Calculated properties

Compound, Space group, Case, measured, Functional, Remark, Result
rhombohedral Cs3K3TeS2Se3, R3, -, -, DFT (PBEsol), -, Hill shear modulus 7.21 GPa; polycrystalline Young's modulus (Hill) 18.73 GPa; maximum zone-centre phonon frequency ω_max of the modelled cell 371.3 cm^-1; alloy formation enthalpy from the P3m1 parent compounds CsKTeSe and CsKSSe 4.960 meV/atom; Hill-averaged Poisson ratio 0.298; aggregate compressional wave velocity V_P 2.714 km s⁻¹
tetragonal Ti2MoAu intermetallic, P4/mmm, -, -, HSEsol, -, computed E_g 0.00 eV
andalusite (Al2SiO5), -, "Bi substituting for Al (6-fold site), 1 in 8", -, HSE06 hybrid DFT, -, a-axis lattice constant 8.123 Å; b-axis length 8.109 Å; unit-cell edge length c 5.655 Å; change in cell volume per atom 8.692 %
trigonal AgAlS2 (silver aluminum disulfide), P3m1, "In on the Ag site (In(Ag)), 1 in 9", "undoped AgAlS2 (chalcopyrite, I-42d): band gap 3.13 eV", HSE06 hybrid DFT, -, computed width of the largest electronic gap close to E_F 1.870 eV; computed energy of the lowest unoccupied state relative to the highest occupied state 1.870 eV
triclinic Rb2Al2SeS3, P1, -, -, r2SCAN meta-GGA, -, median energy of optical transitions 7.572 eV; alloy formation enthalpy from the C2/c parent compounds RbAlS2 and RbAlSe2 1.807 meV/atom
C54 TiGe2, Fddd, -, -, vdW-DF2, doubtful: it includes the strain energy of another functional's geometry, ΔE_f -0.05 eV atom⁻¹
Zr2S, P63/mmc, "neutral Kr interstitial, 24-atom cell", -, DFT (PBEsol), -, DOS near E_F (about ±0.4 eV) 0.642 states/eV per atom
trigonal Cs3F2Cl (10-10) surface, P-3m1, 11.4 Å film, -, TM, -, VBM depth below vacuum 5.23 eV